{"formula": "rhombohedral AgNi", "sg": "R-3m, No. 166", "case": "uniaxially strained by +1.5% along [0001]", "xc": "DFT-PBEsol", "unit-cell parameter a [Å]": 2.680, "c [Å]": 13.15, "calculated density [g/cm3]": 10.14, "average nearest-neighbor distance [Å]": 2.680, "shortest bond length from Ni to its first coordination sphere [Å]": 2.680, "longest Ni bond length in the first coordination shell [Å]": 2.683}
{"formula": "orthorhombic Al4Cu", "sg": "Ccce, No. 68", "xc": "MACE-MPA-0 (machine-learned potential)", "minimum optical phonon frequency ω_min at the Γ point (imaginary modes negative) [cm^-1]": 60.10}